YNi5 (20-21) surface (space group P6/mmm) by r²SCAN => work function Φ 3.95 eV